DFT results

## VTl2F4 (I4/mmm), -1% biaxial strain in the (110) plane
PET-OMat-S (machine-learned potential) results
elastic strain energy: 0.674 meV atom⁻¹
mean biaxial stress (tension positive): -0.594 GPa

## GeSi2O6 (C222), -1.6% biaxial strain in the (001) plane
DFT-r2SCAN results
elastic strain energy: 3.104 meV atom⁻¹
mean biaxial stress (tension positive): -2.039 GPa